Simulation summary

rock-salt InN (Fm-3m), +2.4% biaxial strain in the (001) plane; GFN1-xTB (tight binding); total energy per atom referenced to zero strain 15.86 meV per atom; mean in-plane normal stress in the tension-positive convention 6.701 GPa
TaV₂MoO₆ (R3); PBE; magnetic moment 0.3 μB per atom
ordered Ta₀.₂₅Nb₀.₇₅P (Pmm2), +2.4% biaxial strain in the (010) plane, other dimensions held; r2SCAN (remark: doubtful: the k-mesh, or the interpolation on it, may be too coarse); electronic density of states near the Fermi level (within about 0.2 eV) 0.124 states/eV per atom
Mg₂MnB₆ (C2/m); PBE; lattice parameter along the a axis 8.579 Å; b lattice parameter 3.032 Å; cell parameter along the c axis 6.215 Å; ρ_calc 3.474 g/cc; mean nearest-neighbour distance 1.957 Å; lattice angle β of the conventional cell 95.21 degrees